Formula  Symmetry  System  Theory  Remark  Result
hexagonal AlN (aluminum nitride)  P6_3mc  S_N at the (10-10) IDB* inversion domain boundary, charge state +1  PBEsol on r2SCAN geometries  not checked against measurements  ΔE_seg (site adjacent to the fault plane, nearest position, negative = segregation favored) 0.046 eV; segregation energy at the lowest-energy site near the fault (negative = bound) -0.067 eV
amorphous InGaZnO4  -  O vacancy holding two H (charge +1; as two H on metals; the missing O was bonded to 3 In and 1 Zn; nearest metals Zn at 1.7 Å, In at 2.3 Å, In at 2.3 Å, In at 2.5 Å and Zn at 3.0 Å)  r2SCAN  not checked against measurements; a learned potential made the glass; the structure isn't a minimum in HSE06; this form is never the stable one in HSE06  standard deviation σ of the entire In, Ga and H hyperfine pattern in ESR 20.1 mT; rms EPR linewidth ΔB_rms (whole pattern, In, Ga and H hyperfine structure, top-contributing nucleus left out) 15.4 mT; unpaired-spin participation ratio relative to the cell size (about 170 atoms) 0.051
Ir-on-Ir(211) thermal ALD with a CpIr(ethylene)2 half-cycle followed by the H2O half-cycle  -  doses: 10 Pa for 2 s then 100 Pa for 10 s, with 5 s purges  a mean-field microkinetic model on optB88-vdW//rev-vdW-DF2 (worse than guessing on published processes)  this model missed its lab check; every site acts as a step edge in the model; the precursor already loosens a ligand as it lands; the model has no sink for the precursor's carbon, so any that stays limits growth; near this end, a gap in growth may be false, as a full layer can jam in the model  lowest deposition temperature within the ALD window, scanned from 50 to 400 °C 250 °C
COH(ads) → CO(ads) + H(ads) on Si-terminated tetragonal WSi2(112)  -  -  RPBE//rev-vdW-DF2  -  activation energy from the adsorbed reactant 0.72 eV
anatase (titania)  -  Fe_Ti defect, charge 0, spin 2, about D2d symmetry, nucleus: O with 2 Ti at 1.91 to 1.95 Å and 1 Fe at 1.96 Å, 1.96 Å from the atom with the most spin, mean of 4 alike  HSE06  -  ¹⁷O A-tensor eigenvalue of smallest magnitude -11.4 MHz; principal component of A(¹⁷O) with the second-largest magnitude -13.4 MHz; oxygen-17 hyperfine interaction tensor eigenvalue farthest from zero -16.4 MHz; core correction A1c to the ¹⁷O Fermi-contact hyperfine coupling 2.26 MHz
wurtzite GaN  P63mc  interstitial N, charge +2, spin 1/2, about C1 symmetry, nucleus: N with 1 N at 1.18 Å and 2 Ga at 2.12 to 2.17 Å, part of the defect and with the most spin  PBEsol on HSE06 geometries  -  a_iso(¹⁴N) 9.47 MHz; dipolar hyperfine coupling T of ¹⁴N (A∥ = A_iso + 2T) 27.3 MHz; ¹⁴N NQCC 4.32 MHz; spin density integrated over the atom's Voronoi cell 0.506 electrons
orthorhombic RuSb  Pnma  -  r2SCAN  not checked against measurements  Fermi surface area (both spin channels included) 24.9 Å⁻²; average Fermi velocity 3.65 ×10⁵ m/s; DOS at EF 0.995 states/(eV atom)
Al/Ti-terminated D022 Al3Ti(001) with a flat, clean surface  -  primitive surface unit cell  r2SCAN  -  top interlayer relaxation Δd12 (negative = contraction) -0.8 %
Cl_i in a-In-Ga-Zn-O (In:Ga:Zn = 3:1:1)  -  position occupied in the -1 charge state by chloride, with In–Cl bond distances of 2.66 and 2.77 Å, εF at the CBM, Cl chemical potential taken from ½Cl2  DD-PBE0  a learned potential made the glass; not checked against measurements; one site in one model; includes a lasting rearrangement of the glass  defect formation energy, q = -1 -1.27 eV
gaseous Ti(NMe2)4  -  name: tetrakis(dimethylamido)titanium (TDMAT)  binary-encounter-Bethe (BEB) theory on Hartree-Fock orbitals with an ωB97M-V threshold  not checked against measurements; Hartree-Fock's electronic state may differ from DFT's  total ionization cross section at an incident electron energy of 50 eV 32.9 Å²; total ionization cross section at an incident electron energy of 70 eV 35.0 Å²; total ionization cross section at an incident electron energy of 100 eV 34.3 Å²; total ionization cross section at an incident electron energy of 200 eV 27.4 Å²; total ionization cross section at an incident electron energy of 500 eV 16.2 Å²; total ionization cross section at an incident electron energy of 1000 eV 9.83 Å²
amorphous In-Ga oxide (In:Ga = 1:1)  -  In atom (neighbours O at 2.08, 2.09, 2.10, 2.12 and 2.22 Å; nearest metal Ga at 2.88 Å; 2.6 Å from the defect) at an O vacancy (charge +1; the missing O was bonded to 3 In and 1 Ga; nearest metals Ga at 1.8 Å, In at 2.3 Å, In at 2.6 Å, In at 2.7 Å and Ga at 3.6 Å)  HSE06 on r2SCAN geometries  a learned potential made the glass; this form is never the stable one in HSE06  s-like net spin within the atom's PAW radius 0.002 electrons; p-projected spin density integrated over the atomic PAW sphere 0.001 electrons; d component of the site-projected spin magnetisation (PAW sphere) 0.001 electrons
tetragonal (P42/nmc) HfO2 with Mg on 3.12% of the cation sites and compensating vacancies on 1.56% of the O sites  -  clamped to the polar phase's (111) plane at 0% biaxial strain, in its own lowest orientation, one quasi-random Hf31MgO63 cell  HSE06 on r2SCAN+rVV10 geometries  not checked against measurements; the tetragonal cell is distorted, and is tetragonal only on average  energy of the highest filled state with respect to the polar Pca2_1 film's, with the anions as the alignment reference -0.09 eV; ΔEC relative to the polar Pca21 film (aligned at the anions) 0.56 eV
β-silicon nitride  P6_3/m  N_i defect, charge 0, spin 1/2, about Cs symmetry, nucleus: N with 1 N at 1.31 Å and 2 Si at 1.70 to 1.75 Å, part of the defect, 1.31 Å from the atom with the most spin  r2SCAN on HSE06 geometries  the sign means little, as η is near 1  ¹⁴N NQCC 2.93 MHz
lanthanum-doped Hf0.5Zr0.5O2 in the polar Pca2_1 phase, La on 6.25% of cation sites with compensating V_O on 1.56% of O sites  -  (111) film biaxially strained by +3%, one Hf15Zr15La2O63 SQS, P reversal in 32 f.u., lowest path found, path unconstrained  LDA  not checked against measurements  barrier height for polarization switching 25.6 meV per formula unit
reaction Ti(C6H6)2* → Ti(cyclo[CCHCHCHCHCH])(C6H6)* + H* on Si-terminated C49-TiSi2(021) (axes a < c < b)  -  -  r2SCAN+rVV10//rev-vdW-DF2  this method puts whole depositions too far uphill  energy change of the surface reaction, each species adsorbed on its own -1.56 eV
the bcc Mo(110) / CsCl-type NiAl(110) junction  -  listed from the bottom up, matched at 15:9 surface cells, strained by up to 1.3%, each crystal's close-packed rows turned from the last one's by 23°  RPBE  the same calculation in r2SCAN missed its lab check; an idealized interface  work of adhesion between the lower Mo and the upper NiAl 2.97 J/m2